First-principles data

compound	symmetry	functional	lightness in the CIE L*a*b* color space	a* (CIELAB colour)	color parameter b*	CIELAB chroma C*
CaIn₅	Cmmm, #65	r2SCAN meta-GGA	92	0.00	0.00	0.00
La₂Ni₄AgSb₃	P4̄m2, #115	r2SCAN meta-GGA	73	-2	6	6
rock-salt thulium monoantimonide	-	r²SCAN+rVV10	69	1	1	1
Nb₃Au	Cmmm, #65	r2SCAN meta-GGA	83	2	4	5
LaTiIr2Ga	I-4m2	r2SCAN meta-GGA	77	-3	0.00	3
AgZn₄Ga	F4̄3m, #216	r2SCAN meta-GGA	92	-2	1	2
LaSc₂Pd₃	P4/mmm, #123	r2SCAN meta-GGA	76	3	11	12
Sc5Re24	I-43m	r2SCAN meta-GGA	81	-1	1	1
HgIn₂Bi	Fm3̄m, #225	r²SCAN+rVV10	88	-2	-4	5
BaIrCu₂	R3̄m, #166	r2SCAN meta-GGA	76	1	-2	2
BaCa₂Mg₃	P4/mmm, #123	r2SCAN meta-GGA	83	-5	4	7
USbTe	P4/nmm	r²SCAN+rVV10	63	0.00	-8	8
CoPtGe₄	R3̄m, #166	r2SCAN meta-GGA	77	2	3	3
Ca2Pt4Ge3	Cmce	r2SCAN meta-GGA	78	1	11	11
CrMnCo2	P4/mmm	r2SCAN meta-GGA	83	-3	0.00	3
Hf₂IrPt₅	Pbam, #55	r2SCAN meta-GGA	76	4	-4	6